First-principles data

LuKTe2 (R-3m, no. 166) / r²SCAN / formation energy per atom: -1.6 eV atom⁻¹
Sc2MgO (R-3m, no. 166) / MS2 / formation energy per atom: -1.6 eV atom⁻¹